Computed values

According to DFT-HSE06, gallium incorporated on the titanium sublattice (Ga(Ti)) in a sheet of Hf1 S1 Se3 Ti1 (on 1 of 6 sublattice sites) has a work function of 6.28 eV.